{"compound": "LiAgB2S4", "space_group": "I-4", "system": "+1.12% shear strain between [110] and [001]", "method": "r2SCAN meta-GGA", "remark": "doubtful", "reciprocal of the direction-averaged inverse hole effective mass [m_e]": 1.072}
{"compound": "CaSnC₂O₆", "space_group": "R3̄", "system": "biaxially strained by +3% in the (0001) plane, cell otherwise fixed", "method": "DFT-LDA", "reciprocal of the direction-averaged inverse hole effective mass [m_e]": 2.401, "strain energy [meV atom⁻¹]": 15.65, "avg. in-plane stress (+ = tension) [GPa]": 6.244}
{"compound": "Sn₃HfO₈", "space_group": "C222", "method": "DFT (PBEsol)", "remark": "doubtful: two programs disagree under PBEsol", "reciprocal of the direction-averaged inverse hole effective mass [m_e]": 2.882}
{"compound": "Pb₂MgZnSe₄", "space_group": "Pm", "method": "WC", "reciprocal of the direction-averaged inverse hole effective mass [m_e]": 0.633}